Computed values

the BaCaSn(112) surface (Pnma, orthorhombic) was studied in r²SCAN, where its E_surf equals 0.65 J/m2.
The (10-1) surface of Na2CrF4 (P21/c) was studied in r²SCAN, where its E_surf equals 0.31 J/m2.
Within r²SCAN, the wurtzite-derived Mg2PN3(010) surface is found to have an E_surf of 1.64 J/m2.
Within r²SCAN, the (110) surface of Y3GaO6 (Cmc21) is found to have an E_surf of 1.12 J/m2.
The (100) surface of chalcopyrite CdSnAs2 (I-42d) was studied in r2SCAN+rVV10, where its E_surf equals 0.73 J/m2.
the CaHoV2O6(11-3) surface (Pc, monoclinic) was studied in r²SCAN, where its E_surf equals 1.38 J/m2.
the SrCaMnO4(211) surface (I4mm, tetragonal) was studied in r²SCAN (remark: may be polar), where its E_surf equals 1.33 J/m2.
The (001) surface of Ta2Si (I4/mcm) was studied in r²SCAN, where its E_surf equals 2.81 J/m2.
Within r²SCAN, the Ni3B(001) surface (Pnma, orthorhombic) (spin-unpolarized) is found to have an E_surf of 2.54 J/m2.
Within r2SCAN+U, the (101) surface of TbRhO3 (Pnma) (remark: may be polar) is found to have an E_surf of 2.01 J/m2.
the TaSiAs(001) surface (P4/nmm, tetragonal) was studied in r²SCAN, where its E_surf equals 0.93 J/m2.
the CaAl2Si2-type BaMg2As2(10-12) surface was studied in r²SCAN, where its E_surf equals 0.68 J/m2.
the Fe2TcGa(112) surface (I4/mmm, tetragonal) was studied in r²SCAN, where its E_surf equals 1.76 J/m2.
the BeAl2SiN4(111) surface (I-42m, tetragonal) was studied in r²SCAN (remark: may be polar), where its E_surf equals 3.26 J/m2.
Within r²SCAN, the MgAu2SnS4(001) surface (P2, monoclinic) is found to have an E_surf of 0.23 J/m2.
Within r²SCAN, the FeZn(001) surface (P4/mmm, tetragonal) is found to have an E_surf of 1.96 J/m2.
The (112) surface of Sc4TiN5 (I4/mmm) was studied in r²SCAN, where its E_surf equals 1.65 J/m2.
Within r²SCAN, the Ca4Ni3C5(001) surface (C2/m, monoclinic) (spin-unpolarized) is found to have an E_surf of 0.94 J/m2.
the Mg2AsN3(001) surface (Cmc21, orthorhombic) was studied in r²SCAN (remark: may be polar), where its E_surf equals 1.79 J/m2.
Within r²SCAN, the Li2Nd3In4(122) surface (Amm2, orthorhombic) is found to have an E_surf of 0.96 J/m2.
Within r2SCAN+rVV10, the HgCd2Te2S(310) surface (Cmc21, orthorhombic) is found to have an E_surf of 0.34 J/m2.
The (0001) surface of SrZn2P2 (P-3m1) was studied in r²SCAN, where its E_surf equals 0.58 J/m2.
Within r²SCAN, the (10-1) surface of BiAl(BO3)2 (C2) is found to have an E_surf of 0.89 J/m2.
the Zr4NbTe4(120) surface (I4/m, tetragonal) was studied in r2SCAN+rVV10, where its E_surf equals 0.77 J/m2.